Computed values

Mn₂(SO₄)₃ (space group R3̄) by r2SCAN+U => elastic constant C15 2.4 GPa
C₃H₉Cl₃MnN₂O₂ (space group Pca2₁) by r2SCAN+U+rVV10 => electron effective mass mn* (density of states) 8.9 m0, conduction-band effective DOS at room temperature 6.7e+20 cm^-3, energy offset of the next same-spin conduction band 0.00 eV, density of states effective mass of holes 16 m0, effective density of states in the valence band at room temperature 1.6e+21 cm^-3, separation of the two highest valence bands in the VBM spin channel 0.00 eV